DFT results

r2SCAN+rVV10 and r2SCAN predicts that In7Te10 (#155) has a strongest infrared line of 141 cm-1, a strongest infrared line's intensity of 302 km/mol, a total infrared intensity of 2101 km/mol and a highest polar longitudinal frequency of 198 cm-1.